Simulation summary

According to DFT (PBEsol), Ag on Al's site at the 1/2⟨110⟩ edge dislocation in Al in Fm-3m (Burgers vector 1/2⟨110⟩, line along ⟨112⟩, glide plane (111), one defect per 9.8 Å of line) (remark: the same calculation in r2SCAN missed its lab check; may be wrong, to judge by measurements) has a defect–dislocation interaction energy, with attraction counted as positive of 0.05 eV.